compound & theory & shortest interatomic distance across the interface [angstrom] & interface dipole barrier [eV] \\
\hline
R-3m Pt3Te4(0001) on Pn-3m SiC2N4(100) & r2SCAN+rVV10 & 2.15 & -2.07 \\